MgPbSe2 (space group Pmc21, No. 26), lattice fixed to that of PbCdSe2 by HSE06 → onset of strong absorption (10 per μm) 3.298 eV, reflectance at 589 nm 18.97 %, refractive index at 589 nm 2.543, extinction coefficient at 589 nm 0.000, refractive index at 193 nm 1.797, extinction coefficient at 193 nm 1.610
C3H5N9 (space group P-1, No. 2), under biaxial strain of +1% in the (001) plane by HISS → calculated smallest direct gap 5.370 eV, hole mass (harmonic mean over directions) 5.168 m_e